Computed values

Calculations on Al₂S₂Se in C2/m with rVV10 yield a hole effective mass (harmonic mean over directions) of 0.630 m₀, an arithmetic mean of the Voigt and Reuss shear moduli of 18.50 GPa, an aggregate Young's modulus Y (VRH) of 46.49 GPa and a Voigt-Reuss-Hill Poisson ratio ν_VRH of 0.256.
Calculations on Se at the P position in ordered ScP₀.₅As₀.₅ in R-3m (1 in 13) with HSE06 yield a density of states N(E) averaged over approximately EF ± 0.4 eV of 0.094 states/eV per atom.
Calculations on Pt₂PdNi₄ in R3m with EAM (force field) (remark: without LO-TO splitting) yield a highest-frequency Γ mode without LO–TO splitting of 289 cm^-1.
With WC, we obtain for the Sc₅HfZn₆(010) surface in Cmmm (14.0 Å film) a density of states N(E) averaged over approximately EF ± 0.2 eV of 1.116 states/eV per atom.
Calculations on the (100) surface of Na2SrCoO4 in I-4 (11.4 Å film) with PBEsol yield a maximum site-projected spin moment of 1.879 μ_B.
Calculations on CsHgTlCl₆ in P312 with MACE-MPA-0 (machine-learned potential) yield an arithmetic mean of the Voigt and Reuss shear moduli of 2.82 GPa, an aggregate Young's modulus Y (VRH) of 7.59 GPa, a single-crystal elastic constant C11 of 21.74 GPa, a single-crystal elastic constant C12 of 14.97 GPa, a single-crystal elastic constant C13 of 4.15 GPa and a single-crystal elastic constant C33 of 5.81 GPa.
With PBEsol, we obtain for the VNi₂Al₃(110) surface in P4/mmm (3.9 Å film) a surface energy per unit area of 1.93 J m-2.
With r2SCAN, we obtain for neutral Cu in an interstitial position in Ga₆SbAs₅ in P31m (36-atom cell) a calculated maximum gap around the Fermi energy of 0.404 eV and a calculated E_gap (HOMO-LUMO) of 0.000 eV.
Calculations on the (010) surface of Pb2Sn2SeTe3 in C2/m (8.9 Å film) with PET-OMat-S (machine-learned potential) yield a surface energy per unit area of 0.18 J m-2.
With r2SCAN+rVV10, we obtain for Y3Sc3In2N8 in P2/m a calculated maximum gap around the Fermi energy of 1.149 eV and a calculated E_gap (HOMO-LUMO) of 1.149 eV.
With PBEsol, we obtain for the LaMn₆Sn₄Ge₂(10-11) surface in P6/mmm (8.1 Å film) a mean nearest-neighbour distance of 2.613 Å, a distance between the top and bottom atomic planes of the slab of 6.920 Å and a shortest interatomic distance d_min of 2.445 Å.
With MS-B86bl, we obtain for the Mg₄PtPdGe₂(11-20) surface in P-6m2 (4.4 Å film) (remark: doubtful: it includes the strain energy of another functional's geometry) a surface energy per unit area of 0.98 J m-2.
Calculations on O at the N position (site 2 of 3) in Ti₃VCN₃ in R3m (1 in 12) with HSE03 yield a density of states N(E) averaged over approximately EF ± 0.4 eV of 0.319 states/eV per atom.
Calculations on the CoPtCuAl₅(110) surface in P4mm (6.0 Å film) with PBEsol yield a density of states N(E) averaged over approximately EF ± 0.2 eV of 0.527 states/eV per atom and a maximum site-projected spin moment of 0.000 μ_B.
With r2SCAN, we obtain for Sr₂Ni₄GaGe in P2₁/m a formation energy from the elements of -0.39 eV per atom.
With PBEsol, we obtain for a neutral As vacancy in AlB₄N₄As in I-4m2 (50-atom cell) a density of states N(E) averaged over approximately EF ± 0.4 eV of 0.091 states/eV per atom.
Calculations on Sb at the Pd position in delta-Pd₂Al₃ (1 in 12) with HSE06 yield a density of states N(E) averaged over approximately EF ± 0.4 eV of 0.165 states/eV per atom.
With LDA, we obtain for N at the O position (2-fold site) in Ba₅V₅O₁₄ in P-3m1 (1 in 14) a density of states N(E) averaged over approximately EF ± 0.4 eV of 0.369 states/eV per atom, a spin polarization P close to the Fermi level of 40.63 %, a net spin magnetisation per cell of 4.04 μ_B and a maximum site-projected spin moment of 1.532 μ_B.
With r2SCAN+SOC, we obtain for Ga at the B position (9-fold site) in Ba₂Pd₅B₄ in C2/m (1 in 12) a density of states N(E) averaged over approximately EF ± 0.4 eV of 0.290 states/eV per atom.
With MACE-MPA-0 (machine-learned potential), we obtain for WRu₂Zn in P4/mmm a formation energy from the elements of -0.09 eV per atom.
Calculations on K₂Sn₄Se₅S₃ in P1 with PBEsol yield a formation energy from the elements of -0.60 eV per atom.
With SevenNet-l3i5 (machine-learned potential), we obtain for HfZr₂PtAuNiAl₃ in Imm2 a formation energy from the elements of -0.79 eV per atom.
With HSE06, we obtain for the K₂CuO₂(100) surface in I4/mmm (7.7 Å film) (remark: doubtful) an electron affinity (EA) of 2.84 eV.
Calculations on Nb at the vanadium position in VNi₂Si₃ in P-4m2 (1 in 4) with PET-OMat-S (machine-learned potential) yield a substitution energy of 0.13 eV.